Simulation summary

At the DFT-HSE06 level, substitutional Si on the Hf site neighboring substitutional S on the O site in m-hafnium(IV) oxide (remark: some electrons of S_O–Si_Hf(-2) may be the host's own; some electrons of Si_Hf(-2) may be the host's own; a level of S_O–Si_Hf may be missing) shows an E$_{bind}$ (energy cost of separating the pair) for Fermi energy at the conduction band edge of 0.93 eV.